Computed values

- amorphous HfO2 with 6.7 OH per nm², full inhibitor layer of isopropanol (bound by iPrOH + OH* → C3H7O* + H2O), 1.19 nm² cell, 5.0 molecules per nm²: rev-vdW-DF2//r²SCAN+rVV10 (remark: r2SCAN+rVV10 missed its lab check on layers' densities and losses; one patch of a glass that a learned potential made; the full layer is unfavourable at 200 °C and 100 Pa) layer-averaged reaction energy per molecule 0.00 eV, ΔE_rxn for re-adsorbing the most weakly bound molecule 0.38 eV
- intermediate minimum along the reaction coordinate for Si–O scission by HF in the water-solvated SiO₂ model cluster Si(OSiH₃)F₂-OSiH₃, no further explicit waters, etchant at 1 mol/L, associative path; at this point: adduct: ωB97M-V/SMD//B3LYP-D4 Wiberg bond order (WBO) of the silicon–oxygen bond to the leaving group 0.34, partial charge on the central Si from IAO population analysis 2.05 e, q_IAO(leaving O) -0.81 e
- aqueous [MoO2(C2O4)2]²⁻, distorted octahedral, singlet, ligand bound by 4 carboxyl O; ligand, in any protonation state: oxalate: ωB97M-V/SMD//B3LYP-D4 with no outer waters lowest molybdenum–carboxyl oxygen Wiberg bond order 0.29, maximum bond order (Wiberg) between Mo and a coordinated carboxyl O 0.52, smallest Mo–O(oxo) WBI 1.76, largest Wiberg index of the Mo–oxido bonds 1.77
- carbon (C) (Fd3̄m), periodically ordered alloy containing 1 N_C per 16 C lattice sites, cell formula C₁₅N, SG R3m, charge 0, shear plane (111), shear direction [112̄], other σ_ij = 0: r²SCAN (remark: the cell distorts with no load, and only one orientation of that was followed) deformation energy (1.4% strain in shear) 1.6 meV atom⁻¹, deformation energy (3.5% strain in shear) 10.0 meV atom⁻¹, deformation energy (5.2% strain in shear) 22.2 meV atom⁻¹, deformation energy (6.1% strain in shear) 29.9 meV atom⁻¹, deformation energy (7% strain in shear) 38.7 meV atom⁻¹, deformation energy (8.8% strain in shear) 59.0 meV atom⁻¹
- clean Mo(110), MoCl5 adsorbed on a full inhibitor layer of hexanethiol (bound by HexSH → C6H13* + S* + ½ H2; 2.6 per nm²), 1.54 nm² surface unit cell: r²SCAN+rVV10 (remark: not checked against measurements; the adsorbed precursor is ionized, so this holds only at about one per cell) molecular adsorption energy (negative if bound) -2.01 eV
- p(2×2) asymmetric-dimer model of clean Si(100), one impact of a neutral 5 eV H atom, incident along the normal, on a line that passes 1.79 Å from Si at the top and 0.84 Å from Si 1.4 Å below the top, slab at 0 K, at the moment of the greatest force on the projectile: RPBE on r²SCAN geometries (remark: not checked against measurements; one trajectory, not a mean) relative potential energy (reference: substrate at rest, projectile far from the surface) 4.65 eV
- aqueous conversion of [Cu(C2H3N3)(H2O)2]⁺ (T-shaped, singlet, ligand bound by 1 ring N, protonated at ring N) to [Cu(C2H3N3)(H2O)3]⁺ (tetrahedral, singlet, ligand bound by 1 ring N, protonated at ring N), balanced by liquid water; ligand, in any protonation state: 1,2,4-triazole: ωB97M-V/SMD//B3LYP-D4 with 12 explicit outer waters and a learned potential's vibrations (remark: not checked against measurements; unsure by about 10 kJ/mol; a structure keeps a stray imaginary mode) standard Gibbs energy change at 25 °C 29.0 kJ/mol
- Ta(NH₂)F₄(ads) → TaF₄(ads) + NH₂(ads) on ε-TaN(101̄1) (N termination): harmonic transition-state theory on r²SCAN+rVV10//rev-vdW-DF2 (remark: the same calculation in rev-vdW-DF2 missed its lab check on barriers; an earlier saddle may be higher) 200 °C forward rate constant, log10(k/s⁻¹) 6.8, 300 °C forward rate constant, log10(k/s⁻¹) 8.0, 400 °C forward rate constant, log10(k/s⁻¹) 8.8, log10 k_b (s⁻¹ per site, unit coverages) at 300 °C 1.3
- La–Y co-doped polar o-phase HfO₂ (Pca2_1) with La on 6.25% and Y on 6.25% of cation sites, compensated by vacancies on 3.12% of O sites, fully relaxed (zero stress), one Hf₂₈La₂Y₂O₆₂ SQS realization, single ferroelectric domain, Voigt axes 1 ∥ long lattice vector and 3 ∥ P counted from fluorite: PBEsol (remark: not checked against measurements) 33 component of the piezoelectric stress tensor e -0.88 C m⁻², 31 component of the piezoelectric stress tensor e -0.13 C m⁻², 32 component of the piezoelectric stress tensor e -1.01 C m⁻², 15 component of the piezoelectric stress tensor e 0.05 C m⁻², 24 component of the piezoelectric stress tensor e 0.86 C m⁻²
- the gas-phase dissociation OsI → Os + I: CCSD(T)//ωB97X-D3(BJ) (remark: not checked against measurements) D_0 2.21 eV
- ligand exchange reaction [Pt(H₂O)₄]²⁺ + NH₃ → [Pt(NH₃)(H₂O)₃]²⁺ + H₂O in water: ωB97M-V/SMD//B3LYP-D4 with 12 explicit outer waters (remark: this method missed its lab check; the method's mean absolute error on like measurements is 1.8 log units) log K for binding at 25 °C 12.4, standard reaction Gibbs energy at 25 °C -71.0 kJ/mol
- gaseous SnCl4(NMe3)⁻, doublet, anion of: tetrachloro(trimethylamine)tin: ωB97X-D3(BJ) largest angle subtended at Sn by Cl and N 178 degrees
- bare RuAl (110) substrate, W atom (in C4O4W; bonded to 4 C, and to 2 Ru and Al of the surface) of reacted W(CO)6 (split into C4O4W (on Al and Ru) and 2 × CO (on Ru)), coverage 1.00 × 10¹⁴ cm⁻²: RPBE ΔSCF on r²SCAN+rVV10 geometries (remark: its lab check passed, but had no case like this; its calibration, in a metal, may not carry over; other products may be lower; less sure for a transition metal in a compound) E_B(W 4f7/2) (E_F = 0, calibrated to one experimental line) 30.89 eV
- MoO₂Br on tetragonal MoSi₂(112) with Si termination: RPBE//rev-vdW-DF2 (remark: the same calculation in rev-vdW-DF2 missed its lab check; the surface itself rearranges) E_ad (negative = bound) -3.61 eV, formation energy taking Mo(s), HBr(g), H₂O(g) and H₂(g) as the reference states -2.38 eV
- subsurface H migration toward the (100) surface of Cu, 1.7 H atoms/nm², from the lowest-energy site at a depth of 2.15–4.3 Å to the lowest-energy site within 2.15 Å below the surface: rev-vdW-DF2 overall electronic energy barrier (w/o ZPVE) 0.40 eV, barrier zero-point correction ΔZPE 0.04 eV, pre-exponential factor k_0 of the rate coefficient at 300 °C 7.2e+12 s⁻¹
- titanium(III) nitride (TiN) (Fm3̄m), substrate-free layer, 1.1 nm thick, parallel to the (111) plane, 9-layer slab, Ti-terminated on both sides: r²SCAN (remark: this method missed its lab check on elements' work functions; magnetic here, unlike the bulk, perhaps spuriously) Φ 4.50 eV
- gaseous WS2⁻, quartet, anion of: tungsten disulfide: ωB97X-D3(BJ) zero point energy (ZPE) 0.068 eV
- gas-phase dissociative electron attachment e⁻ + GeH3(NEtMe) → GeH2(NEtMe)⁻ + H: PBE0-D3(BJ)//ωB97X-D3(BJ) (remark: not checked against measurements) thermochemical threshold E_th(0 K) 1.75 eV
- anatase TiO₂ co-doped with 1 Y substituting for Ti and 1 interstitial H per 16 formula units, lowest arrangement found, stress-free, space group Pm, the ideal anatase cell's axes a ≤ b, single domain at 0 K and fixed strain: r²SCAN+rVV10 with PBEsol's Born charges and ε∞ (remark: this method missed its lab check) large-signal ε_r (E ∥ a, ±1 MV/cm) 53.7, ΔP_a at E = 1 MV/cm 4.67 μC/cm2, volumetric energy density on charging to 1 MV cm⁻¹ along a 2.32 J/cm³
- the reaction cyclo[C(CC)CCC(CH3)(O)CHCH]* → CH3C(O)CHCHC(CC)CC* on Ru(10-11): rev-vdW-DF2 (remark: not checked against measurements) energy of reaction with all species adsorbed separately -0.29 eV
- monoclinic zirconium(IV) oxide, molybdenum dopant on a zirconium site, net magnetization 1 μB (q = +1), 2 μB (q = 0): DD-r²SCAN (remark: the host also self-traps holes; such values missed their lab check) luminescence band width at 0 K for capture of a hole by the defect with charge 0 0.54 eV
- an isolated pair of neutral He and Si atoms, lowest electronic state found, relative to the separate atoms: scalar-relativistic PBE0 (remark: not checked against measurements) interaction energy ΔE_int at 1.2 Å 3.531 eV, interaction energy ΔE_int at 1.3 Å 2.333 eV, interaction energy ΔE_int at 1.4 Å 1.583 eV, interaction energy ΔE_int at 1.5 Å 1.098 eV, interaction energy ΔE_int at 1.6 Å 0.773 eV, interaction energy ΔE_int at 1.8 Å 0.388 eV
- amorphous Al₂O₃ with 7.2 OH/nm², reaction [C4H10O3P]* + Mo(cht)(CO)3 → [C4H10O3P]Mo(cht)(CO)2* + CO (Mo(cht)(CO)3 = tricarbonyl(cycloheptatriene)molybdenum) at a full inhibitor layer of butylphosphonic acid (bound by BuPO3H2 + OH* → PC4H10O3* + H2O; 5.4 per nm²), less one molecule per cell,, supercell area 1.11 nm², p_gas = 10 Pa: transition-state theory on r²SCAN+rVV10 (remark: not checked against measurements; an unconfirmed saddle; one patch of a glass that a learned potential made; the reference layer relaxed to a lower form; the separated products may be too high; the slab has a lower form; with estimated vibrations) lg(r_net / s⁻¹) per site, competing pathways excluded, T = 150 °C -20.6, lg(r_net / s⁻¹) per site, competing pathways excluded, T = 250 °C -16.7, lg(r_net / s⁻¹) per site, competing pathways excluded, T = 350 °C -14.1
- interstitial O in the subsurface of Ni/Si-terminated NiSi(111), axes b < a < c, the most weakly bound atom of an adsorbed layer of 10.4 O atoms/nm² (8 per cell), with the others left on the surface, most stable site 2.15 to 4.3 Å deep: rev-vdW-DF2 (remark: the layer reconstructs the surface, and other reconstructions may be lower) max. host atom displacement (combined effect of all O in the cell) 2.01 angstrom, E_strain of the host lattice (whole cell, due to all O atoms) 6.26 eV